Calculated properties

ZnTi(BO3)2 in P21/c, Zn on Ti's site, in the growth that favours it most / r2SCAN with HSE06 band edges (remark: further charges may be stable) / formation energy with Fermi level in mid gap 1.96 eV
CdAl4Sb4S(01-120) surface in R3m, No. 160, a half layer of CdS termination above Al4Sb4 / r2SCAN+rVV10 / work function 4.51 eV
HfV2O6 in C2/m, (010) surface, ending in HfV2O6 over HfV2O6 / r2SCAN+U / surface energy 1.06 J/m2
SrCa5O6 in C2/m, No. 12 / r2SCAN with HSE06 band edges (remark: only lower bounds) / p type limit above valence band 0.06 eV / n type limit below conduction band 0.01 eV
Ag3SbO4(110) surface in P4122, No. 91, AgO termination above SbO2, from the bulk band edges / DFT (r2SCAN) / electron affinity 5.35 eV
BaSm2PtO5 in P4/mbm, No. 127, platinum vacancy (V_Pt), growth conditions giving the lowest defect formation energy / r2SCAN with HSE06 band edges (remark: further charges may be stable) / formation energy with Fermi level in mid gap 0.00 eV
C16H10AgClN2O4(10-2) surface in Pc, No. 7, 2 O termination above AgHCl, from the bulk band edges / hybrid DFT (HSE06) / ionization energy 7.50 eV
Ba2Ge2Te5 in Pna21, No. 33, self-trapped hole (STH) / r2SCAN+rVV10 (remark: no self-trapped carrier was found) / trapping energy 0.00 eV
rock-salt caesium fluoride, migration of the fluorine vacancy, charge state +1 / DFT (r2SCAN) / migration barrier (one hop, over the shortest distance, 4.25 Å) 0.47 eV
BaCaV2O7(001) surface in Pnma, No. 62, O termination above O and O, from the bulk band edges / hybrid DFT (HSE06) / ionization energy 8.49 eV
aluminium nitride, nitrogen vacancy complexed with substitutional germanium on the aluminum site (V_N–Ge_Al) / hybrid DFT (HSE06) (remark: a lower state of Ge_Al–v_N(-3) may be missing) / binding energy (positive if they attract) (Ge_Al(-1) + v_N(-2) → Ge_Al–v_N(-3)) 3.27 eV
Ba2HgS3(001) surface in Pnma, No. 62, Ba termination above S, from the bulk band edges / r2SCAN+rVV10 / ionization energy 4.43 eV
In2Te2S(010) surface in Imm2, No. 44, InTe termination above S / r2SCAN+rVV10 / tensile surface stress averaged over directions 0.4 N/m
SrFe(AsO4)2(100) surface in C2/m, No. 12, O termination above O and As, from the bulk band edges / r2SCAN+U / electron affinity 7.54 eV
V2P in Pnma, (100) surface, ending in half a plane of P over V / DFT (r2SCAN) / surface energy 2.31 J/m2
MgCd4Te5(1110) surface in I-4m2, No. 119, MgCd4Te5 termination above MgCd4Te5, from the bulk band edges / r2SCAN+rVV10 / electron affinity 4.15 eV
HfSiO4 in I41/amd, F on O's site next to Ti on Hf's site / PBE0 (remark: some electrons of F_O–Ti_Hf(-4) may be the host's own) / transition level above valence band (-3/-4) 7.55 eV
C, Al migration by the interstitial mechanism, diamond-cubic, charge +3 / hybrid DFT (HSE06) / migration barrier (in all three dimensions) 1.96 eV
strontium titanium trioxide in Imma, No. 74, titanium-on-strontium antisite (Ti_Sr) / hybrid DFT (HSE06) (remark: further charges may be stable; By its imaginary polar vibration the perfect crystal would distort at 0 K, and these numbers are for the undistorted form) / transition level above valence band (+2/+1) 2.50 eV / transition level below conduction band (+2/+1) 0.88 eV
Ca3Si2O7 in P21/c, neutral Si vacancy, site 4e at 0.43 0.73 0.3, Si-rich / DFT (r2SCAN) / change of net moment 0.0 μB
In4As3Se in I-42m, No. 121, dilute solid solution of aluminum / r2SCAN+rVV10 (remark: it replaces Se) / heat of solution at saturation -0.40 eV / change of volume -18.6 Å³ per solute atom
GaF3 in R-3c, Ce on Ga's site / r2SCAN with HSE06 band edges / emission width at 300 K (hole capture at charge 0) 0.77 eV
silver indium tungsten oxide in P2/c, No. 13, substitutional nitrogen on the oxygen site (N_O), 4g (0.38, 0.12, 0.9) / r2SCAN with HSE06 band edges / emission width at 300 K (electron capture at charge 0) 0.47 eV
ferroelectric LiNbO3 in R3c, Ti on Nb's site / hybrid DFT (HSE06) (remark: further charges may be stable) / transition level above valence band (+3/+2) 1.32 eV / transition level below conduction band (+3/+2) 3.80 eV / transition level above valence band (+2/-1) 1.39 eV / transition level below conduction band (+2/-1) 3.74 eV